Simulation summary

[r2SCAN + spin-orbit coupling] CdZn₂F₆ in #12: valence-band spin splitting = 0.00 meV, spin-splitting coefficient αVB = 0.00 eV Å, conduction-band spin splitting = 0.00 meV, spin-splitting parameter α of the conduction band = 0.00 eV Å
[r2SCAN + spin-orbit coupling] SrGa₂SiO₆ in #15: valence-band spin splitting = 0.00 meV, spin-splitting coefficient αVB = 0.00 eV Å, conduction-band spin splitting = 0.00 meV, spin-splitting parameter α of the conduction band = 0.00 eV Å